DFT results

With RPBE, we obtain for interstitial B at the (112)[1-10] symmetric tilt grain boundary in C11b MoSi2 (solute coverage 1.22 atoms/nm²) (remark: not checked against measurements) a minimum E_seg with respect to an equivalent bulk MoSi2 site (negative if bound) of -1.68 eV.